First-principles data

We ran DFT-HSE06 on GaScRbF₇ (space group Amm2, #38) (uniaxial strain ε = +2.4% along [001]) and found that its maximum first-shell Rb–neighbour separation r_max is 3.364 Å and its mean lateral strain ε_lat is -0.461 %.